When the dissociation of adsorbed CH3OH into adsorbed CH2OH and H on C2H5-precovered Ru(10-15) (5.9 C2H5 per nm²) (cell cross-section 1.35 nm^2) is calculated with RPBE//rev-vdW-DF2 (remark: the layer has a lower arrangement that the search missed; the barrier may be too high, as the path starts above the reactants' lowest state; the layer rearranges into a higher form than its reference, and a lower one may exist; the search may have missed a lower arrangement of the layer; the reactant is unbound in this method, so this means little), the reaction barrier measured from the adsorbed reactant is 1.47 eV. We ran HSE06-D3(BJ)//r2SCAN+rVV10 on the reaction O-H* + SnBr4 → O-SnBr3* + HBr (first ligand exchange) on α-cristobalite SiO2(101) with a single-silanol surface concentration of 4.9 × 10¹⁴ cm⁻² (slab area 1.63 nm² per cell) (remark: not checked against measurements) and found that its E_ads before reaction (negative = bound) is -0.71 eV, its E(separated products) − E(separated reactants) is 0.38 eV, its E(separated products) − E(separated reactants) at the best site found is 0.26 eV, its ΔE (separated reactants → adsorbed products, before desorption) is -0.17 eV and its ΔE for desorption of the volatile product is 0.54 eV. When a Zn atom (bonded to 4 O; 3.37 Å from the defect) at an O vacancy (charge 0; the missing O was bonded to 1 In and 3 Zn; nearest metals Zn at 1.7 Å, Zn at 1.9 Å, Zn at 2.0 Å, In at 2.6 Å and Zn at 3.1 Å) in a-InZnO (In:Zn = 1:5) is calculated with r2SCAN (remark: not checked against measurements; a learned potential made the glass; it may ionize in a larger cell; with the core hole its sign may differ), the initial-state Zn 1s core-level binding energy shift relative to the Zn average in the defect-free film is -0.40 eV and the change in the atom's initial-state Zn 1s binding energy on introducing the defect is -0.09 eV. We ran HSE06 ΔSCF on r2SCAN+rVV10 geometries on a surface Ga atom (bonded to H and 3 N; 0.2 Å above the adsorbate-free surface's top heavy atom) beside the adsorbed product of the step H2 → H* + H* (H2 dissociates at a bond to H) on bare, unpassivated (10-10) GaN (surface concentration Γ = 1.01 nm⁻²) (remark: its lab check passed, but had no case like this; the product may have lower forms) and found that its binding energy offset of the gallium 2p3/2 photoemission peak from the substrate's own peak is 0.27 eV. When the etch step *AlF + HCl(g) → *AlF-Cl + H (on 1 N), where Cl is shared with Al (HCl splitting its H-Cl bond) on AlN(0001) with F:Al(top) = 3:4 (at a site with one Al that starts bonded to F at 1.67, N at 1.91, N at 1.93 and N at 1.93 Å, 1.00 nm² cell) is calculated with r2SCAN+rVV10 (remark: not checked against measurements; a higher saddle may lie on the way; a lower path may exist; the molecule first splits at other atoms; the polar slab has an unscreened field; the product isn't quite the equation's; the saddle covers only a later part of the step; the saddle covers only part of the step), the back-reaction barrier from an intermediate is 1.18 eV. When an In dangling bond (back-bonded to two P and one O) near the Al2O3/In-terminated InP(001) interface (0.5 Å into the InP from interface 1, the upper cation-terminated (001) face of InP against Al2O3, total charge -1, reaction: In-H + H in a bond of the channel → bare In + H2) is calculated with HSE06 (remark: one path at one site in one model; the bonds that change differ from those named; not checked against measurements), the E_a (forward) is 0.95 eV, the activation energy for the reverse reaction, E_a,r is 1.36 eV and the reaction energy, ΔE is -0.41 eV. We ran HSE06 on an O atom (bonded to 3 Hf at 2.02 to 2.22 Å; 2.2 Å from the defect's centre; 3.1 Å into the monoclinic HfO2 from the interface) at an O vacancy (charge +2; 2.5 Å into the monoclinic HfO2 from the interface) in a stack of m-HfO2(001) on a-SiO2 (remark: one small model of the interface) and found that its IAO atomic charge of oxygen in the electronic ground state is -0.77 e. When the reaction MoH2Cp2* → MoHCp2* + H* on Mo(110) precovered with 11.4 O per nm² (cell cross-section 1.75 nm^2) is calculated with harmonic transition-state theory on optB88-vdW//rev-vdW-DF2 (remark: the same calculation in rev-vdW-DF2 missed its lab check on clean surfaces' barriers; the layer has a lower arrangement that the search missed; the barrier may be far too high, as the path may not begin at the reactant's lowest pose; the layer rearranges into a higher form than its reference, and a lower one may exist; only an estimate, as no saddle converged; may be too fast, as any rise to the separated fragments isn't counted), the log10 of the reactive sticking probability at 300 °C, assuming no blocking by the layer is 0.0. When a 5-atom aluminum nucleus on the clean InP(110) surface (most favorable adsorption geometry found, cluster unreacted with the surface) is calculated with rev-vdW-DF2 (remark: the same calculation in r2SCAN+rVV10 missed its lab check; may include a change of the surface itself; the intact adatom is only metastable; rests on an intact structure that is metastable against reacting with the surface; the flat form isn't level), the energy gain per atom on clustering of isolated adatoms (positive if clustering is favourable) is 0.41 eV and the binding energy of one atom to the rest of the adsorbed cluster, relative to an isolated adatom (positive if bound) is 0.51 eV. When an O atom (neighbours In at 2.03 Å (which has 5 O), In at 2.07 Å (6 O), In at 2.09 Å (5 O)) in amorphous oxide with a metal composition of In:Ga:Zn = 3:2:1 (defect-free, melt-quenched sample 1, broadened by 1 eV, energy scale aligned to the experimental peak of ZnO) is calculated with LAK with a full core hole on r2SCAN geometries (remark: such values missed their lab check; a learned potential made the glass), the leading-edge position of the O K-edge XAS at σ_abs = 0.25 Mb is 530.76 eV, the centroid energy of the O K-edge absorption spectrum between 528 and 548 eV is 538.54 eV, the O K-edge XAS peak position (1st of 4 peaks) is 532.5 eV, the energy of the 2nd of 4 maxima in the oxygen K-edge X-ray absorption spectrum is 535.5 eV, the O K-edge XANES peak position (peak 3 of 4) is 538.0 eV and the O K-edge XANES peak energy (peak 4 of 4) is 541.0 eV. When the vacancy–H complex (Va_As–H_i) in B3 AlAs (defect charge +2, point group C3v) is calculated with HSE06 at r2SCAN's lattice, the H-Al bond distance at the defect in the 64-site cell with one k-point is 1.659 Å. We ran r2SCAN on V on Al's site in RuAl in Pm-3m (rich limits set by the pure elements or spontaneous vacancies, ignoring other compounds) (remark: not checked against measurements) and found that its V impurity formation energy in the Ru-rich limit, referenced to bulk V is -1.57 eV and its V impurity formation energy in the Al-rich limit, referenced to bulk V is -0.15 eV. When the reaction Si2H5* → SiH(SiH3)* + H* (decomposition of an adsorbed fragment; the group's H moves to a surface Ge atom that is bonded to its site, and its Si atom bonds to a surface Ge atom that is bonded to its site) at neighbouring atoms of two dimers in one row (Ge-Si2H5 and Ge-H) on otherwise bare Ge(001)-(2×1) (periodic surface cell, 2.56 nm²) is calculated with RPBE//r2SCAN+rVV10 (remark: not checked against measurements), the ΔE_r to the product at the lowest-energy site found is 0.29 eV. We ran HSE06 on an Al atom (bonded to 4 O at 1.70 to 1.89 Å; 2.9 Å from the defect's centre; 3.2 Å into the amorphous Al2O3 from the interface) at an O vacancy with added 2 H (charge +2; 0.4 Å into the amorphous Al2O3 from the interface) in a stack of bilayer of a-Al2O3 on top of a-SiO2 (remark: one small model of the interface; includes a wider rearrangement of the stack) and found that its IAO atomic charge of aluminum in the electronic ground state is 1.38 e. We ran r2SCAN on HSE06 geometries on the Ti–O complex (Ti_Si–O_i) in 4H-SiC in P63mc (4H polytype, charge +1, spin 1/2, on the quasi-cubic site of Si, about Cs symmetry, nucleus: O with 1 C at 1.37 Å, 1 Si at 1.69 Å and 1 Ti at 1.93 Å, part of the defect, 1.37 Å from the atom with the most spin) (remark: in a test radical the isotropic part was over 25% off the all-electron value) and found that its a_iso(¹⁷O) is -15.8 MHz and its uniaxial hyperfine constant b of the oxygen-17 nucleus (A∥ = a + 2b) is -10.9 MHz. We ran harmonic transition-state theory on RPBE//rev-vdW-DF2 on the reaction Ir(cod)(Cp)* → Ir(Cp)* + cod* on Ir(211) precovered with 7.7 NH per nm² (1.82 nm² cell, cod: 1,5-cyclooctadiene) (remark: an adsorbate's ring lies on the surface, and has nearly left its metal; DFT didn't follow the whole path; may be too fast, as any rise to the separated fragments isn't counted; the reactant is unbound in this method, so this means little) and found that its log10 of the forward rate constant in s⁻¹ at 200 °C is 13.0, its log10 of the forward rate constant in s⁻¹ at 300 °C is 13.1 and its log10 of the forward rate constant in s⁻¹ at 400 °C is 13.1. When a Ga atom (bonded to 5 O; 3.53 Å from the defect) at an O vacancy holding one H (charge -1; as H on metal; the missing O was bonded to 1 In, 1 Ga and 2 Zn; nearest metals Zn at 1.5 Å, Ga at 1.7 Å, Zn at 2.0 Å, In at 2.6 Å and Ga at 3.5 Å) in amorphous oxide with a metal composition of In:Ga:Zn = 1:3:6 is calculated with HSE06 on r2SCAN geometries (remark: such values missed their lab check; a learned potential made the glass; metals trap two of the electrons, and in HSE06 such forms are almost never as stable as charge +1), the ⁷¹Ga QCC (C_Q) is 26.3 MHz. When sigma-5 (210)[001] symmetric tilt grain boundary in fcc Rh with Pt impurity (area per solute atom of 0.81 nm²) is calculated with r2SCAN (remark: not checked against measurements; the host has moments that may be an artifact), the surface segregation energy from a substitutional site in bulk Rh, solute at its most stable site on either fracture surface (negative if bound) is -0.39 eV. We ran rev-vdW-DF2 on the elementary step SiH4* + Br* → SiH3* + HBr* on hexagonal MoSi2(10-11) with Si termination and found that its Si–H distance in the transition state, breaking bond is 1.81 Å, its d_TS(H-Br), forming bond is 1.77 Å, its ν‡ (magnitude of the imaginary frequency, fixed slab) is 796 cm^-1, its net charge on the adsorbate at the saddle point (Bader partitioning) is -0.25 e and its zero-point energy contribution to the forward activation barrier is -0.10 eV. When a bilayer of GaSe-type GaInSe2 (Se-Ga-In-Se from the bottom) on SnSe2 in AbC AccA stacking (registry given bottom first, anions in caps, strained to a shared lattice constant a) is calculated with optB86b-vdW (remark: not checked against measurements), the vacuum-aligned VBM (upper-side vacuum) is -6.069 eV and the conduction band edge with respect to the vacuum level above the slab is -5.551 eV. When a surface Ta atom (bonded to 10 Ta, and to Cl and Hf of the adsorbate; 0.1 Å above the adsorbate-free surface's top heavy atom) beside the adsorbed product of the step HfCl4 → HfCl3* + Cl* on clean (110) surface of tantalum (surface concentration Γ = 0.81 nm⁻²) is calculated with r2SCAN ΔSCF on r2SCAN+rVV10 geometries (remark: its lab check passed, but had no case like this; the product may have lower forms), the Ta 4f7/2 core-level binding energy (CLBE, Fermi-level reference, aligned to one measured peak) is 22.08 eV, the binding energy offset of the tantalum 4f7/2 photoemission peak from the substrate's own peak is 0.51 eV, the Ta 4f7/2 initial-state shift vs. the substrate line is 0.58 eV and the ΔBE_final(Ta 4f7/2) vs. substrate peak is -0.07 eV. When the gas-phase reaction CH2CCHNH2 → CHCCHNH2 + H is calculated with RPBE//PBE0-D3(BJ) (remark: not checked against measurements), the reaction enthalpy Δ_rH at T = 298 K is 336.7 kJ mol⁻¹. We ran RPBE on r2SCAN geometries on vacancy-assisted Na migration in IrAl in Pm-3m (replacing iridium, with an iridium-site vacancy as its partner) (remark: not checked against measurements; an upper bound; activation energies built on it missed their lab check) and found that its migration barrier in all three dimensions is 4.47 eV and its energy of the highest solute–vacancy exchange transition state above the lowest-energy solute–vacancy pair is 1.71 eV. When a Ga atom (bonded to 5 O; to 4 O without the defect; 2.61 Å from the defect) at interstitial H (charge -1; as a hydroxyl; nearest metals Ga at 2.3 Å, Ga at 2.4 Å, Ga at 2.6 Å, Zn at 2.7 Å and Ga at 3.1 Å) in a-GaZnO (Ga:Zn = 5:1) is calculated with r2SCAN (remark: not checked against measurements; a learned potential made the glass; metals trap two of the electrons; without the cell's charged background, about 0.2 eV higher per unit of positive charge; with the core hole its sign may differ), the initial-state Ga 1s core-level binding energy shift relative to the Ga average in the defect-free film is 0.00 eV and the change in the atom's initial-state Ga 1s binding energy on introducing the defect is -0.25 eV.